Simulation summary

MnSiN2 (space group Pna21) by DFT-r2SCAN → free path beyond which half of the heat is carried at 300 K by the Boltzmann equation in r2SCAN 496.1 nm, share of the heat-carrying phonons' scattering that is by four-phonon collisions at 300 K by the Boltzmann equation in r2SCAN 4.9 %, rise in the lattice thermal conductivity in r2SCAN at 300 K with one isotope of each element 0.2 %
Rb2TlGaTe4 (space group I-42m) by DFT-r2SCAN → density 5.42 g/cm³, energy above competing phases 16 meV/atom, cohesive energy 2.70 eV/atom
AcTa2O6 (space group P4/mmm) by r2SCAN+rVV10 → formation energy -3.33 eV per atom
TmHS (space group #187) by DFT-r2SCAN → density 7.82 g/cm³, energy above competing phases -82 meV/atom
Be4VS5 (space group #156) by r2SCAN+rVV10 → density 2.78 g/cm³, energy above competing phases 89 meV/atom, cohesive energy 4.75 eV/atom
K3AgAl4O8 (space group P212121), (001) surface by r2SCAN+rVV10 → surface energy 1.46 J/m²
TiTc2Te (space group #225) by DFT-r2SCAN → bulk modulus 221 GPa
CdZnGe2P4 (space group #82) by TASK → calculated band gap 1.76 eV